Calculated properties

With HSE06 on r2SCAN geometries, we obtain for a Zn atom (bonded to 4 O; 2.69 Å from the defect) at an O vacancy holding two H (charge 0; as two H on metals; the missing O was bonded to 2 In and 2 Zn; nearest metals Zn at 1.9 Å, In at 2.2 Å, In at 2.5 Å, Zn at 2.7 Å and Zn at 3.6 Å) in In-Zn-O in the amorphous phase (In:Zn at. ratio 1:5) (remark: such values missed their lab check; a learned potential made the glass; the sign means little, as η is near 1) a quadrupole coupling C_Q of ⁶⁷Zn of -26.7 MHz.
Calculations on a Zn atom (bonded to 5 O; to 4 O without the defect; 2.56 Å from the defect) at interstitial H (charge -1; as a hydroxyl; nearest metals Zn at 2.6 Å, Ga at 2.6 Å, Zn at 2.7 Å, Zn at 2.8 Å and Ga at 2.9 Å) in Ga-Zn-O in the amorphous phase (Ga:Zn at. ratio 1:1) with LAK on r2SCAN geometries (remark: such values missed their lab check; a learned potential made the glass; metals trap two of the electrons) yield a quadrupole coupling C_Q of ⁶⁷Zn of -22.2 MHz.
Calculations on a Zn atom (bonded to 4 O at 1.90 to 2.06 Å) in non-crystalline In–Ga–Zn oxide with [In]:[Ga]:[Zn] = 1:3:6 (quenched structure 7, no defects) with LAK on r2SCAN geometries (remark: such values missed their lab check; a learned potential made the glass) yield a quadrupole coupling C_Q of ⁶⁷Zn of 25.3 MHz.
Calculations on a Zn atom (bonded to 4 O; 3.34 Å from the defect) at an O vacancy (charge 0; the missing O was bonded to 1 Ga and 3 Zn; nearest metals Ga at 1.5 Å, Zn at 1.6 Å, Zn at 2.7 Å, Zn at 2.8 Å and Zn at 3.1 Å) in Ga-Zn-O in the amorphous phase (Ga:Zn at. ratio 1:5) with LAK on r2SCAN geometries (remark: such values missed their lab check; a learned potential made the glass) yield a quadrupole coupling C_Q of ⁶⁷Zn of -17.5 MHz.